r²SCAN+rVV10+SOC gives a neutral vacant tellurium site (Va_{Te}) (site 2 of 4) in rhombohedral Ge4Sb2Te7 in R-3m (52-atom cell, from the pure elements) (remark: doubtful: it includes the strain energy of another functional's geometry) a formation energy of 1.55 eV.